DFT results

crystal & symmetry & theory & net moment [μB per atom] \\
\hline
Zr$_2$NiTe$_4$ & P$\bar{1}$ & r2SCAN meta-GGA & 0.0 \\
Sn$_4$In$_4$Cu$_3$Ni$_8$ & Amm2 & r2SCAN meta-GGA & 0.0 \\